DFT results

Within HSE06 hybrid DFT, Hf on the Ti site (Hf_Ti) (14-fold site) in Ti5Si4 in No. 92 (1 of 20 replaced) is found to have a density of states within about 0.4 eV of the Fermi level of 0.452 states/eV per atom.
Pb on the Sn site (Pb_Sn) (next to 4 Ag, 1 Au, 2 Cu and 3 Sn) in Sn4CuAg4Au in No. 6 (with 25% lead) was studied in DFT (PBEsol), where its density of states within about 0.4 eV of the Fermi level equals 0.351 states/eV per atom.
Within WC, B2 CoAl in Pm-3m is found to have a density of states within about 0.4 eV of the Fermi level of 0.497 states/eV per atom.
Within vdW-DF2, a neutral Ir-on-Ga antisite (10-fold site) in ScIr2Ga4 in R-3m (49-atom cell) is found to have a density of states within about 0.4 eV of the Fermi level of 0.462 states/eV per atom.
Nb on the Ti site (Nb_Ti) (12-fold site) in Ti2As in No. 157 (1 of 18 replaced) was studied in HSE06 hybrid DFT, where its density of states within about 0.4 eV of the Fermi level equals 0.628 states/eV per atom.
Within vdW-DF2, a neutral vacant Zr site (Va_Zr) (site 2 of 2) in WTa2Zr2C5 in No. 8 (cell size N_atoms = 30) is found to have a density of states within about 0.4 eV of the Fermi level of 0.260 states/eV per atom.
Within LAK, PdSi2 in No. 58 (remark: doubtful: the k-mesh, or the interpolation on it, may be too coarse) is found to have a density of states within about 0.4 eV of the Fermi level of 0.302 states/eV per atom.
Within optPBE-vdW, a neutral Rh vacancy in Ti4RhCo in P4/mmm (24-atom cell) is found to have a density of states within about 0.4 eV of the Fermi level of 0.964 states/eV per atom.
Within DFT (PBEsol), Ce3UB3C5 in Pmm2 is found to have a density of states within about 0.4 eV of the Fermi level of 0.813 states/eV per atom.
La on the Ta site (La_Ta) in 2H-TaS2 in No. 194 (1 of 8 replaced) was studied in rVV10, where its density of states within about 0.4 eV of the Fermi level equals 0.551 states/eV per atom.
Al2VTi3C2 in No. 164 was studied in LDA (VWN), where its density of states within about 0.4 eV of the Fermi level equals 0.467 states/eV per atom.
Within optB88-vdW, Ti5Ru8Al3 in P2/m is found to have a density of states within about 0.4 eV of the Fermi level of 0.444 states/eV per atom.
La3NTeSe in P21/m was studied in SCAN+rVV10, where its density of states within about 0.4 eV of the Fermi level equals 0.444 states/eV per atom.
Within HSE06 hybrid DFT, Co on the Ni site (Co_Ni) (11-fold site) in NiV in No. 62 (1 of 16 replaced) is found to have a density of states within about 0.4 eV of the Fermi level of 0.559 states/eV per atom.
A neutral Pd antisite on the Ta site (Pd_Ta) in Cu4PdTa in No. 216 (cell size N_atoms = 24) was studied in optB88-vdW, where its density of states within about 0.4 eV of the Fermi level equals 0.458 states/eV per atom.
Within OFR2, Cu2ZnAl2 in Pmmn is found to have a density of states within about 0.4 eV of the Fermi level of 0.262 states/eV per atom.
MoTiHf2Si2 in No. 11 was studied in DFT (PBEsol), where its density of states within about 0.4 eV of the Fermi level equals 0.643 states/eV per atom, its shear modulus (Hill average) equals 98.72 GPa, its Young's modulus (Hill average) equals 248.8 GPa, its Poisson's ratio (Hill average) equals 0.260, its longitudinal speed of sound in a polycrystal equals 5.702 km/s and its transverse speed of sound in a polycrystal equals 3.247 km/s.
Zn substituting for Ge in Cu5Ge in R32 (1 in 4) was studied in r2SCAN meta-GGA, where its density of states within about 0.4 eV of the Fermi level equals 0.270 states/eV per atom.
Al on the Sn site (Al_Sn) (9-fold site) in Sn4La10O3 in No. 139 (1 of 8 replaced) was studied in BEEF-vdW, where its density of states within about 0.4 eV of the Fermi level equals 0.978 states/eV per atom.
Zn on the In site (Zn_In) (11-fold site) in In3Cu2 in No. 164 (1 of 18 replaced) was studied in DFT (PBEsol), where its density of states within about 0.4 eV of the Fermi level equals 0.341 states/eV per atom.
PtCo5Mn6 in No. 71 was studied in r2SCAN meta-GGA, where its density of states within about 0.4 eV of the Fermi level equals 0.734 states/eV per atom, its spin polarisation near the Fermi level equals 61.26 % and its largest spin moment on one atom equals 3.278 μB.
A neutral Sn-on-Mg antisite in MgLaSn in P63/mmc (36-atom cell) was studied in DFT (PBEsol), where its density of states within about 0.4 eV of the Fermi level equals 0.416 states/eV per atom.
P on the S site (P_S) (site 4 of 4) in CoZr2S4 in No. 8 (with 25% phosphorus) was studied in DFT (PBEsol), where its density of states within about 0.4 eV of the Fermi level equals 0.613 states/eV per atom, its net spin moment of the cell equals 0.000 μB and its largest spin moment on one atom equals 0.000 μB.
C15 Fe2Hf was studied in optB86b-vdW, where its density of states within about 0.4 eV of the Fermi level equals 0.919 states/eV per atom, its spin polarisation near the Fermi level equals -12.78 % and its largest spin moment on one atom equals 1.742 μB.